* ordered Ga0.4Al0.6Sb(100) slab (#44), 4.4-Å-thick slab: PET-OMat-S (machine-learned potential) surface energy σ 0.43 J m⁻²
* PtNiGeSi (P21/m), (010) surface, 5.4 Å film: DFT (PBE) surface energy σ 1.36 J m⁻²
* α-V2O5(010) slab (#59), 5.8-Å-thick slab: PET-MAD-S 1.6 (machine-learned potential) surface energy σ 0.73 J m⁻²
* marcasite-type OsP2(010) slab, 14.7-Å-thick slab: WC (remark: doubtful: it includes the strain energy of another functional's geometry) surface energy σ 2.13 J m⁻²